Calculated properties

When KAuS (Cmcm, #63) is calculated with r²SCAN, the electronic dielectric permittivity εel (r2SCAN meta-GGA) is 4.34.

We ran r²SCAN on Rb₂HfOF₄ (P4/mmm, #123) and found that its electronic dielectric permittivity εel (r2SCAN meta-GGA) is 2.20.

When tetragonal silver mercuric iodide is calculated with r²SCAN, the electronic dielectric permittivity εel (r2SCAN meta-GGA) is 5.23.

When Tl3VSe4 (I-43m) is calculated with r²SCAN, the electronic dielectric permittivity εel (r2SCAN meta-GGA) is 8.61.